Calculated properties

formula & symmetry & method & magnetic moment [μ_B/atom] \\
\hline
BaRhHf7O16 & R3 & r²SCAN0 & 0.12 \\